Computed values

Task: estimate the PBEsol result for orthorhombic Ta2S5(010) (Pmmn, No. 59) (14.6 Å thick film).
Answer: workfunction 5.37 eV

Q: What does PBEsol give for monoclinic Sc2GaAlS6 (Cm, No. 8)?
A: The E_f is -1.35 eV per atom.

Q: What does LDA give for trigonal Co4Ag5Sn3 (P3m1, No. 156)?
A: The DOS within ~0.4 eV of E_F is 0.812 states/eV per atom, the spin polarisation in the vicinity of the Fermi level is -40.80 % and the maximum local spin moment is 1.615 μ_B.

Q: What does SCAN give for a Nb-on-Mo substitution in a sheet of MoSe2 (25% Nb doping)?
A: The workfunction is 5.69 eV.